First-principles data

When rhombohedral Hf5CN4 (R-3m) (uniaxial strain ε = -1.5% along [1-100]) is calculated with DFT-PBE, the mean strain normal to the load axis is 0.402 %.